Calculated properties

LAK gives a Va_Ge^0 center in ordered Ge0.125Si0.875 [I-42m, No. 121] (simulation box of 32 atoms) a calculated highest occupied to lowest unoccupied eigenvalue gap of 0.000 eV.
r2SCAN predicts that a H_i^0 center in ordered In0.25Ga0.75As0.25Sb0.75 [R3m, No. 160] (simulation box of 32 atoms) has a density of states N(E) averaged over approximately EF ± 0.4 eV of 0.112 states/eV per atom.